Simulation summary

Li2SeI6 (space group R-3) / r2SCAN+rVV10 shifted to the HSE06 gap / theoretical absorption onset relative to the band gap: 0.01 eV / direct absorption onset at α = 10 μm⁻¹: 2.44 eV / α_dir(589 nm): 0.00 per μm / photovoltaic efficiency limit of a 0.5 μm film from direct optical transitions: 16.0 %